First-principles data

| Compound | Case | Functional | Remark | Result |
|---|---|---|---|---|
| amorphous Ga2O3 | Ga atom (neighbours O at 1.87, 1.88, 1.91 and 2.05 Å; nearest metal Ga at 2.75 Å; 1.94 Å from the defect) at an O vacancy holding one H (charge 0; as H on metal; the missing O was bonded to 3 Ga; nearest metals Ga at 1.8 Å, Ga at 1.9 Å, Ga at 2.1 Å, Ga at 3.1 Å and Ga at 3.3 Å) | LAK on r2SCAN geometries | a learned potential made the glass; this form is never the stable one in HSE06 | atomic s spin population ρs in the PAW sphere 0.043 electrons; p component of the local spin magnetization in the PAW sphere 0.044 electrons; net spin of d character in the atom's projector augmented-wave sphere 0.009 electrons |
| gas-phase ion-pair formation e⁻ + TaO(OMe) → TaO⁻ + OCH3⁺ (rearranged) + e⁻ | - | r2SCAN-D4//ωB97X-D3(BJ) | not checked against measurements | 0 K thermochemical threshold energy 11.20 eV |